Simulation summary

Formula, System, Method, Remark, Result
the reaction CHCHCHCHCHCHO* → CHCHCCHCHCHO* + H* on Rh(100), -, r2SCAN+rVV10//rev-vdW-DF2, the same calculation in rev-vdW-DF2 missed its lab check, barrier height from the adsorbed reactant to the transition state 0.43 eV
the reaction HCOOH* → CHOH* + O* on Mo(321) precovered with 10.8 F per nm², 1.11 nm² cell, r2SCAN+rVV10//rev-vdW-DF2, the same calculation in rev-vdW-DF2 missed its lab check on clean surfaces' barriers, "barrier height from the adsorbed reactant to the transition state 0.32 eV; reverse activation barrier from the separately adsorbed products 0.95 eV; TS energy shift, covered minus clean surface, gas-referenced 1.10 eV"
CH3OH(ads) → CH3(ads) + OH(ads) on Ir(100), -, optB88-vdW//rev-vdW-DF2, the same calculation in rev-vdW-DF2 missed its lab check, barrier height from the adsorbed reactant to the transition state 1.53 eV; transition-state energy referenced to the vapor-phase reactant 0.75 eV
Al(N(CH3)2)(acac)* → Al(acac)* + N(CH3)2* on the Al/Ru-terminated RuAl(110) surface, acac: acetylacetonate, optB88-vdW//rev-vdW-DF2, the same calculation in rev-vdW-DF2 missed its lab check, barrier height from the adsorbed reactant to the transition state 0.90 eV
AlHI2(ads) → AlHI(ads) + I(ads) on Al-terminated Ni2Al3(10-11), -, rev-vdW-DF2, this method missed its lab check, barrier height from the adsorbed reactant to the transition state 0.28 eV; transition-state energy referenced to the vapor-phase reactant -2.43 eV
reaction Ru(cymene)(chd)* → Ru(cymene)* + chd* on Ru(0001) precovered with 5.7 CO per nm², "1.59 nm² cell, chd: 1,3-cyclohexadiene, cymene: p-cymene", r2SCAN+rVV10//rev-vdW-DF2, "the same calculation in rev-vdW-DF2 missed its lab check on clean surfaces' barriers; the barrier may be too high, as the path starts above the reactants' lowest state; the path may rise further; only an estimate, as no saddle converged", barrier height from the adsorbed reactant to the transition state 1.72 eV
surface reaction SiHN(C(CH3)(NCH(CH3)2))(CH(CH3)2)(ads) → iPr-amd(ads) + SiH(ads) on the Co/Si termination of CoSi2(110), "iPr-amd: N,N'-diisopropylacetamidinate", RPBE//rev-vdW-DF2, "the barrier may be too low, as DFT didn't follow the whole path", barrier height from the adsorbed reactant to the transition state 0.33 eV